First-principles data

We ran r2SCAN on Mg2Hg2Zn3CuS8 (Pm, no. 6) and found that its ⟨d⟩ from the Cu site to its 4 NNs is 2.326 angstrom.
We ran r2SCAN on Cs2CaCu2S4 (C2/m) and found that its ⟨d⟩ from the Cu site to its 4 NNs is 2.311 angstrom.
When copper zinc indium selenide (CuZnInSe3) (Cm, no. 8) is calculated with PBEsol, the ⟨d⟩ from the Cu site to its 4 NNs is 2.395 angstrom.
We ran rVV10 on copper molybdenum oxide (CuMoO4) (C2/c, no. 15) and found that its ⟨d⟩ from the Cu site to its 4 NNs is 1.957 angstrom.